Computed values

tetragonal NbCo2Pt (P4/mmm), on the lattice of VCo2Pt by optB86b-vdW+SOC => D(E) averaged from about 0.2 eV below to about 0.2 eV above EF 0.562 states/eV per atom, largest atomic spin magnetic moment 0.447 μ_B, maximum on-site orbital magnetic moment (absolute value) 0.021 μ_B
K2PbHfSe4 (P2/m) by SCAN+rVV10 => enthalpy of formation -1.27 eV atom⁻¹
W2RhAl3 (R-3m) by r²SCAN => volume 14.3 Å3/atom
cubic Ir7Sn (Fm-3m), on the lattice of Pt7Sn by GGA-PBEsol => νH 0.254, aggregate compressional wave velocity VP 4.743 km/s, isotropic aggregate VS 2.723 km/s, Debye temperature from elastic constants 360.8 K